DFT results

The reaction O-H* + AlMe2(OiPr) → O-AlMe(OiPr)* + CH4 (first ligand exchange) on hydroxylated m-ZrO2(-111) slab carrying 4.5 bridging OH groups per square nanometre (simulation cell of area 1.33 nm²) was studied in HSE06-D3(BJ)//r²SCAN+rVV10, where its computed gap of the thin slab with its surface states (before the step) equals 5.54 eV, its highest occupied level of the slab (before the step, relative to vacuum) equals -7.23 eV, its lowest unoccupied level of the slab (before the step, relative to vacuum) equals -1.68 eV, its computed gap of the thin slab with its surface states (at the transition state) equals 4.55 eV, its computed gap of the thin slab with its surface states (after the step, with any gaseous product gone) equals 5.49 eV and its highest occupied level of the slab (after the step, with any gaseous product gone, relative to vacuum) equals -7.16 eV. Within HSE06 on r²SCAN geometries, an O atom (bonded to 3 Ga at 1.86 to 1.99 Å) in indium gallium oxide (amorphous, 1 In per 5 Ga) (defect-free, melt-quenched sample 3) (remark: such values missed their lab check; a learned potential made the glass) is found to have a quadrupole coupling C_Q of ¹⁷O of 5.49 MHz. An O atom (bonded to 1 In and 3 Zn; 3.43 Å from the defect) at an O vacancy holding one H (charge +1; as H on metal; the missing O was bonded to 3 In and 1 Zn; nearest metals In at 2.1 Å, Zn at 2.4 Å, In at 2.6 Å, In at 2.7 Å and In at 3.0 Å) in amorphous In-Zn oxide (In:Zn = 2:1) was studied in LAK on r²SCAN geometries (remark: such values missed their lab check; a learned potential made the glass; includes a lasting rearrangement of the glass), where its quadrupole coupling C_Q of ¹⁷O equals 1.80 MHz. The etch step (*Ge)(*Si)(*SiH)GeH + HCl(g) → (*Ge)(*Si)GeHCl + *SiH2 (HCl breaking the Ge-Si dimer bond) on Si0.5Ge0.5(100)-(2×1), with one H on each dimer atom (at the Ge that starts bonded to H at 1.54, Si at 2.40, Si at 2.46 and Ge at 2.44 Å, whose 2.46 Å bond breaks, 1.22 nm² cell) was studied in r²SCAN+rVV10 (remark: one random arrangement of the alloy), where its Ge-Cl distance at the transition state (a bond that the reaction forms) equals 3.20 Å, its Si-H distance at the transition state (a bond that the reaction forms) equals 1.71 Å, its Cl-H distance at the transition state (a bond that the reaction breaks) equals 1.92 Å, its Ge-Si distance at the transition state (a bond that the reaction breaks) equals 3.02 Å and its lower bound on the transition state's imaginary frequency equals 651 cm-1. The reaction O-SbCl2* + Se(SiMe3)2 → O-SbCl(Se(SiMe3))* + SiMe3Cl (ligand swap with a co-reactant; following O-H* + SbCl3 → O-SbCl2* + HCl; the grafted Sb is bonded to one O of the surface) on alpha-cristobalite SiO2 (101) surface, single silanol coverage 4.9 /nm² (surface supercell of 1.63 nm²) was studied in rev-vdW-DF2//r²SCAN+rVV10 (remark: not checked against measurements), where its adsorption energy before reaction (negative if bound) equals -0.96 eV, its reaction energy (from the separated reactants to the separated products) equals -0.63 eV, its reaction energy (from the separated reactants to the adsorbed products, before desorption) equals -0.77 eV and its desorption energy of the gaseous product equals 0.14 eV. The recoil ejection of OH from the surface of fluorinated monoclinic HfO2(001), with 7.6 bridging F per nm², then modified (added HF: 0.9 per nm²) (OH with 2 O-Hf bonds to the surface given 7.634 eV of translational energy straight out along the normal, its O starting 0.96 Å under the highest atom, single run in a 1.06 nm² cell at 0 K) was studied in r²SCAN molecular dynamics, where its rise of the OH (at 5.96 fs) equals 0.54 Å, its rise of the OH (at 12.97 fs) equals 1.06 Å, its rise of the OH (at 21.56 fs) equals 1.55 Å, its rise of the OH (at 33.56 fs) equals 2.06 Å, its rise of the OH (at 46.82 fs) equals 2.52 Å and its rise of the OH (at 63.74 fs) equals 3.01 Å. Within RPBE//rev-vdW-DF2, the reaction SiFI* → SiF* + I* on Si-terminated ZrSi2(021) (axes c < a < b) (remark: not checked against measurements) is found to have a reaction energy (each species adsorbed separately) of -0.82 eV. trigonal HfS2 (space group P-3m1, #164) (1T, uniaxial stress, tensile along [0001], other stress components fully relaxed) was studied in r²SCAN+rVV10, where its true tensile stress (at 1% tensile strain) equals 0.34 GPa, its true tensile stress (at 2.5% tensile strain) equals 0.74 GPa, its true tensile stress (at 5% tensile strain) equals 1.18 GPa, its true tensile stress (at 7.5% tensile strain) equals 1.38 GPa, its true tensile stress (at 8.8% tensile strain) equals 1.47 GPa and its true tensile stress (at 10% tensile strain) equals 1.49 GPa. Within r²SCAN + one-dimensional multiphonon theory with HSE06 coupling, B on Ga's site next to Ca on Ga's site in wurtzite GaN (space group P63mc) (net spin 1 μB at charge 0 and 0 μB at charge -1) (remark: such values missed their lab check badly, and real capture can be far faster) is found to have a direct multiphonon capture cross-section at 300 K (electron capture at charge 0) of 1.1e-20 cm². TiCl4 adsorbed on Si/Ti-terminated Ti5Si3(0001) was studied in rev-vdW-DF2 (remark: the program warned about an electronic state), where its zero-point energy change on adsorption equals 0.02 eV, its net Bader charge on the adsorbate equals -0.75 e, its work function change on adsorption (one adsorbate per 1.44 nm²) equals 0.66 eV and its highest harmonic wavenumber of the adsorbate equals 377 cm-1. the third transition state in the aqueous oxidation of the Si-H bond of Si(SiH3)2(OH)-H (a cluster model of silicon) by H2O2 with HCl (3 further explicit waters, etchant at 1 mol/L, its parts already together, multistep oxidation; at this point: H-O forms, Si-H breaks, O-O breaks and 3 H transfers) was studied in B3LYP-D4/C-PCM, where its Si-H distance (bond to the leaving group) equals 1.576 Å and its magnitude of the imaginary frequency equals 532 cm-1. cobalt at the Σ9 (114)[1-10] symmetric tilt grain boundary in fcc iridium (solute on the Ir site 1.6 Å away from the interface plane, boundary area of 1.25 nm² per solute atom) was studied in DFT (r2SCAN) (remark: this method missed its lab check), where its segregation energy from a substitutional site in bulk Ir (negative if bound) equals -0.10 eV.